With DFT (r2SCAN), we obtain for Sc2CO [No. 166] an average volume per atom of 12.0 A^3/atom.

Calculations on PtMgLi [No. 216] with DFT (r2SCAN) yield an average volume per atom of 18.6 A^3/atom.

Calculations on Cs2Er2WO4(AsO4)2 [P212121] with PBE0 yield an average volume per atom of 18.2 A^3/atom.

Experiment gives Al5Co2 (P63/mmc) a formation enthalpy of -70 kcal/mol, or -0.434 eV/atom (hexagonal). With DFT (r2SCAN), we obtain for Al5Co2 [No. 194] an E_f of -0.41 eV per atom.

Calculations on Ag2Mg5Cd3I12Br6 [P321] (temperature: 300) with PET-OMAD, anharmonic (SCPH), on a structure that the potential relaxed and DFT didn't yield a static ω_min in the supercell (SCPH, ML potential, T = 300 K) of 12 cm-1, a lowest cell-doubling ω_static (SCPH, 300 K, MLIP) of 12 cm-1, a static frequency of the lowest-lying zone-centre optic mode, provided it is polar, at 300 K by SCPH with a machine-learning interatomic potential of 22 cm-1, a σ^A (300 K, SCPH, MLIP, incl. zero-point motion) of 0.41, a SCPH phonon free energy at 300 K using a machine learning interatomic potential of -68.7 meV/atom and a lowest temperature of dynamical stability from SCPH with an MLIP of 0.0 K.

Calculations on AuSbS2 [No. 14] with Boltzmann equation in the hybrid HSE06+D3 (remark: relaxed again to a b axis 10% shorter than its try's) yield an anisotropy factor κ_lat(max)/κ_lat(min) at T = 300 K from the BTE with the HSE06 hybrid functional of 3.38, a κC/(κP + κC) at 300 K (phonon BTE, HSE06) of 7.00 %, a mean relative phonon linewidth at 300 K (BTE, HSE06) of 3.40 %, a LTC in the most thermally resistive direction at 300 K from the phonon Boltzmann equation at the HSE06 level of 0.89 W m⁻¹ K⁻¹ and a HSE06 lattice thermal conductivity κ_lat at 300 K, averaged over x, y and z of 1.89 W m⁻¹ K⁻¹.

Calculations on nickel triphosphide [No. 204] with linear response in r²SCAN yield an EPC constant λ of 0.57.

With DFT (r2SCAN), we obtain for Cu2SiO3 [No. 59] an E_f of -1.50 eV per atom.

Calculations on LiNaKAs [No. 31] with DFT (r2SCAN) yield a density ρ of 2.24 g/cc, an E_hull (compound itself excluded from the hull) of 56 meV/atom and an E_coh of 2.16 eV per atom.

Calculations on ordered Sn0.75Ge0.25Te [No. 160] with DFT (r2SCAN) yield an average volume per atom of 31.6 A^3/atom.

With DFT (r2SCAN), we obtain for GaIrFeTi [No. 216] a calculated band-gap energy of 0.15 eV.

Calculations on K3Na9Bi4 [Pm-3m] with a learned potential, quasi-harmonic to first order, on a structure that the potential relaxed and DFT didn't yield an orientationally averaged coefficient of linear thermal expansion α at 300 K from a machine-learned interatomic potential of 44.6 ppm/°C, a Grüneisen γ (300 K, ML potential) of 1.81, a constant-volume temperature derivative of pressure at 300 K from a machine-learned force field of 2.48 MPa/K, an a-axis CTE at 300 K (MLIP) of 44.6 ppm/°C, a linear thermal expansion coefficient along the b axis at 300 K from a machine-learned potential of 44.6 ppm/°C and an αc (300 K, MLIP) of 44.6 ppm/°C.